Computed values

r²SCAN run on BaMoO4 [#15], Si dopant on a Mo site, 1 out of 4 finished: substitutional energy = 2.81 eV
r²SCAN run on NaCl-type MgSe, Te dopant on a Mg site, 1 out of 27 finished: substitutional energy = 5.28 eV
vdW-DF-C09 run on LaAu6Si2 [#123], In dopant on a Si site, 1 out of 8 (remark: doubtful: it includes the strain energy of another functional's geometry) finished: substitutional energy = 1.03 eV
HSE06 run on La3RhIn3Si2 [#157], Al dopant on an In site, 1 out of 9 (remark: doubtful: it includes the strain energy of another functional's geometry) finished: substitutional energy = -0.06 eV
MACE-MPA-0 (machine-learned potential) run on Ti2Ir6B [#225], Sc dopant on a Ti site, 1 out of 8 finished: substitutional energy = -0.34 eV
BLYP run on ZrTe [P-6m2], Ca substituting for Zr, 1 in 18 (remark: doubtful: it includes the strain energy of another functional's geometry) finished: substitutional energy = -0.77 eV
r2SCAN+rVV10 run on BaPdAg2In4 [#166], Cu dopant on a Pd site, 1 out of 4 finished: substitutional energy = 1.33 eV
r2SCAN+rVV10 run on BaGe7P12 [#148], Te dopant on a P site (site 1 of 2), 1 out of 24 finished: substitutional energy = 1.46 eV
HSE06+D3(BJ) run on GeS2 [#137], Se dopant on a Ge site, 1 out of 8 (remark: doubtful: it includes the strain energy of another functional's geometry) finished: substitutional energy = 2.98 eV
GGA-PBEsol run on MgCd2ZnTe4 [#160], Sb dopant on a Te site (next to 1 Cd and 3 Zn), 1 out of 16 finished: substitutional energy = 1.50 eV
r²SCAN run on hafnon (HfSiO4), Mn dopant on a Hf site, 1 out of 6 finished: substitutional energy = 9.44 eV
GGA-PBEsol run on Ga3Al5As7Sb [#8], Sn dopant on a Ga site (site 2 of 3), 1 out of 6 (remark: doubtful) finished: substitutional energy = 1.25 eV
GGA-PBEsol run on Sc4SnBiN2 [#187], P dopant on a N site, 1 out of 8 finished: substitutional energy = 1.69 eV
MACE-MPA-0 (machine-learned potential) run on A15 W, substitutional Zr impurity (12-fold site), 1 out of 32 finished: substitutional energy = 1.17 eV
SevenNet-0 (machine-learned potential) run on Fe2Ni7 [#162], Mn dopant on a Ni site (next to 6 Fe and 6 Ni), 1 out of 21 finished: substitutional energy = 0.40 eV
LDA run on BaSi2 [#62], Be dopant on a Si site (site 3 of 3), 1 out of 16 (remark: doubtful: it includes the strain energy of another functional's geometry) finished: substitutional energy = 1.95 eV